With r²SCAN, we obtain for ordered NbAl0.5Ga0.5 (P2/c) (m/n superlattice, m = 2, n = 2) an average distance between Ga and its 9 nearest neighbours of 2.691 Å and an average distance between Al and its 9 nearest neighbours of 2.687 Å.